We ran r2SCAN on orthorhombic Ni₄Zr₂HfGe₄ in Immm and found that its unscreened plasma energy of free electrons is 2.15 eV, its least unscreened plasma energy over polarisations is 1.21 eV, its lowest plasmon is 18.46 eV, its sunlight absorbed by an opaque piece is 48 %, its daylight through a 10 nm film is 23 % and its width of hyperbolic range is 0.00 eV.
We ran r2SCAN+rVV10 on rhombohedral Pd₂Te₃ in R-3m and found that its unscreened plasma energy of free electrons is 6.58 eV, its least unscreened plasma energy over polarisations is 6.19 eV, its lowest plasmon is 17.74 eV, its plasmonic quality −ε1/ε2 at 633 nm is 1.5, its sunlight absorbed by an opaque piece is 20 % and its daylight through a 10 nm film is 26 %.
When orthorhombic ZnNi₈Ge₂ in Immm is calculated with r2SCAN, the unscreened plasma energy of free electrons is 3.60 eV, the least unscreened plasma energy over polarisations is 3.06 eV, the lowest plasmon is 16.74 eV, the plasmonic quality −ε1/ε2 at 633 nm is 0.63, the sunlight absorbed by an opaque piece is 35 % and the daylight through a 10 nm film is 29 %.
We ran r2SCAN on Sn2P in Cmcm and found that its unscreened plasma energy of free electrons is 6.32 eV, its least unscreened plasma energy over polarisations is 5.36 eV, its lowest plasmon is 15.41 eV, its plasmonic quality −ε1/ε2 at 633 nm is 0.67, its sunlight absorbed by an opaque piece is 24 % and its daylight through a 10 nm film is 11 %.
When hexagonal FeMnGe in P-62m is calculated with r2SCAN, the unscreened plasma energy of free electrons is 3.20 eV, the least unscreened plasma energy over polarisations is 2.91 eV, the lowest plasmon is 19.90 eV, the sunlight absorbed by an opaque piece is 43 %, the daylight through a 10 nm film is 20 % and the width of hyperbolic range is 0.00 eV.
We ran r2SCAN on Ca2Ni2Ag in Immm and found that its unscreened plasma energy of free electrons is 4.01 eV, its least unscreened plasma energy over polarisations is 3.66 eV, its lowest plasmon is 7.41 eV, its plasmonic quality −ε1/ε2 at 633 nm is 0.07, its sunlight absorbed by an opaque piece is 43 % and its daylight through a 10 nm film is 29 %.
When monoclinic Ga₄Pd₇La₃ in C2/m is calculated with r2SCAN, the unscreened plasma energy of free electrons is 3.30 eV, the least unscreened plasma energy over polarisations is 2.49 eV, the lowest plasmon is 12.45 eV, the plasmonic quality −ε1/ε2 at 633 nm is 0.05, the sunlight absorbed by an opaque piece is 42 % and the daylight through a 10 nm film is 29 %.
We ran r2SCAN on orthorhombic ordered BaGa₂.₅Al₁.₅ in Ibam and found that its unscreened plasma energy of free electrons is 3.94 eV, its least unscreened plasma energy over polarisations is 2.40 eV, its lowest plasmon is 12.02 eV, its sunlight absorbed by an opaque piece is 39 %, its daylight through a 10 nm film is 15 % and its width of hyperbolic range is 0.00 eV.
We ran r2SCAN on Y6Ni2Ga in Immm and found that its unscreened plasma energy of free electrons is 1.68 eV, its least unscreened plasma energy over polarisations is 1.51 eV, its lowest plasmon is 12.89 eV, its plasmonic quality −ε1/ε2 at 633 nm is 0.24, its sunlight absorbed by an opaque piece is 43 % and its daylight through a 10 nm film is 28 %.
We ran r2SCAN on rhombohedral Ga₃La₄ in R-3 and found that its unscreened plasma energy of free electrons is 1.98 eV, its lowest plasmon is 12.22 eV, its plasmonic quality −ε1/ε2 at 633 nm is 0.20, its sunlight absorbed by an opaque piece is 38 %, its daylight through a 10 nm film is 20 % and its width of hyperbolic range is 0.00 eV.
When tetragonal CoTiZr₄ in P4/mcc is calculated with r2SCAN, the unscreened plasma energy of free electrons is 1.94 eV, the least unscreened plasma energy over polarisations is 1.84 eV, the lowest plasmon is 16.86 eV, the plasmonic quality −ε1/ε2 at 633 nm is 0.14, the sunlight absorbed by an opaque piece is 37 % and the daylight through a 10 nm film is 21 %.
When tetragonal Pd₃RhSr₂Ge₄ in P-4m2 is calculated with r2SCAN, the unscreened plasma energy of free electrons is 4.61 eV, the least unscreened plasma energy over polarisations is 2.91 eV, the lowest plasmon is 13.10 eV, the plasmonic quality −ε1/ε2 at 633 nm is 0.75, the sunlight absorbed by an opaque piece is 35 % and the daylight through a 10 nm film is 39 %.
When monoclinic CuPd₂Ba₂ in C2/c is calculated with r2SCAN, the unscreened plasma energy of free electrons is 2.47 eV, the least unscreened plasma energy over polarisations is 2.03 eV, the lowest plasmon is 7.17 eV, the sunlight absorbed by an opaque piece is 51 %, the daylight through a 10 nm film is 36 % and the width of hyperbolic range is 0.00 eV.
We ran r2SCAN on tetragonal ZnRhV in P4/nmm and found that its unscreened plasma energy of free electrons is 2.69 eV, its least unscreened plasma energy over polarisations is 1.39 eV, its lowest plasmon is 12.16 eV, its sunlight absorbed by an opaque piece is 38 %, its daylight through a 10 nm film is 13 % and its width of hyperbolic range is 0.00 eV.
When tetragonal InPdBaGe₂ in I4mm is calculated with r2SCAN, the unscreened plasma energy of free electrons is 4.31 eV, the lowest plasmon is 11.60 eV, the plasmonic quality −ε1/ε2 at 633 nm is 0.40, the sunlight absorbed by an opaque piece is 37 %, the daylight through a 10 nm film is 36 % and the width of hyperbolic range is 0.00 eV.
We ran r2SCAN on hexagonal TaLaGe₃ in P6₃/mmc and found that its unscreened plasma energy of free electrons is 3.43 eV, its least unscreened plasma energy over polarisations is 3.27 eV, its lowest plasmon is 16.36 eV, its sunlight absorbed by an opaque piece is 48 %, its daylight through a 10 nm film is 19 % and its width of hyperbolic range is 0.00 eV.
When monoclinic Y₈Se₃S₄ in C2/m is calculated with r2SCAN, the unscreened plasma energy of free electrons is 2.84 eV, the least unscreened plasma energy over polarisations is 2.53 eV, the lowest plasmon is 17.05 eV, the plasmonic quality −ε1/ε2 at 633 nm is 1.0, the sunlight absorbed by an opaque piece is 38 % and the daylight through a 10 nm film is 53 %.
When tetragonal Hg₃BaSb in I4mm is calculated with r2SCAN+rVV10, the unscreened plasma energy of free electrons is 3.50 eV, the least unscreened plasma energy over polarisations is 2.80 eV, the lowest plasmon is 9.50 eV, the sunlight absorbed by an opaque piece is 47 %, the daylight through a 10 nm film is 21 % and the width of hyperbolic range is 0.10 eV.
We ran r2SCAN on tetragonal TlPd₅As in P4/mmm and found that its unscreened plasma energy of free electrons is 3.19 eV, its least unscreened plasma energy over polarisations is 3.03 eV, its plasmonic quality −ε1/ε2 at 633 nm is 0.27, its sunlight absorbed by an opaque piece is 37 %, its daylight through a 10 nm film is 21 % and its width of hyperbolic range is 0.00 eV.
When tetragonal Sn₃ZnBa in I4mm is calculated with r2SCAN, the unscreened plasma energy of free electrons is 5.71 eV, the least unscreened plasma energy over polarisations is 2.09 eV, the lowest plasmon is 11.33 eV, the sunlight absorbed by an opaque piece is 38 %, the daylight through a 10 nm film is 17 % and the width of hyperbolic range is 0.63 eV.
When hexagonal In₃Ir₂RhMg₃ in P-62m is calculated with r2SCAN, the unscreened plasma energy of free electrons is 5.47 eV, the least unscreened plasma energy over polarisations is 3.81 eV, the lowest plasmon is 14.50 eV, the plasmonic quality −ε1/ε2 at 633 nm is 0.11, the sunlight absorbed by an opaque piece is 38 % and the daylight through a 10 nm film is 29 %.
When orthorhombic Ag₂Sc in Cmcm is calculated with r2SCAN, the unscreened plasma energy of free electrons is 4.56 eV, the least unscreened plasma energy over polarisations is 3.85 eV, the lowest plasmon is 10.12 eV, the plasmonic quality −ε1/ε2 at 633 nm is 0.38, the sunlight absorbed by an opaque piece is 41 % and the daylight through a 10 nm film is 41 %.
When orthorhombic Ga₂Zn₃Sr₃ in Cmcm is calculated with r2SCAN, the unscreened plasma energy of free electrons is 3.02 eV, the least unscreened plasma energy over polarisations is 2.03 eV, the lowest plasmon is 11.28 eV, the plasmonic quality −ε1/ε2 at 633 nm is 0.19, the sunlight absorbed by an opaque piece is 41 % and the daylight through a 10 nm film is 28 %.
When tetragonal GaZn₂RhBa in P4/mmm is calculated with r2SCAN, the unscreened plasma energy of free electrons is 3.00 eV, the least unscreened plasma energy over polarisations is 2.82 eV, the lowest plasmon is 11.99 eV, the sunlight absorbed by an opaque piece is 58 %, the daylight through a 10 nm film is 28 % and the width of hyperbolic range is 0.00 eV.